First-principles data

compound & system & functional & remark & σ_peak (O K-edge absorption, 1st of 2 peaks) [Mb] & maximum cross-section σ_max of O K-edge absorption peak 2 of 2 [Mb] \\
\hline
amorphous oxide with a metal composition of In:Ga:Zn = 5:1:3 & O atom (neighbours In at 2.13 Å (which has 6 O), In at 2.16 Å (5 O), In at 2.27 Å (5 O), In at 2.28 Å (6 O)), non-defective cell, melt-quench realization 4, spectrum broadened by 1 eV, photon energies calibrated using the experimental ZnO peak & r²SCAN with a full core hole & not checked against measurements; a learned potential made the glass & 1.31 & 0.83 \\
amorphous In-Ga-Zn oxide (In:Ga:Zn = 4:2:3) & O atom (neighbours Zn at 1.94 Å (which has 4 O), Ga at 2.06 Å (5 O), Zn at 2.12 Å (5 O), In at 2.30 Å (5 O); 3.25 Å from the defect) at an O vacancy (charge 0; the missing O was bonded to 3 In and 1 Zn; nearest metals In at 1.8 Å, Zn at 1.8 Å, In at 2.5 Å, In at 3.1 Å and Zn at 3.6 Å), 1 eV broadening, energy scale calibrated to ZnO's measured peak & r²SCAN with a full core hole & not checked against measurements; a learned potential made the glass & 1.20 & 0.52 \\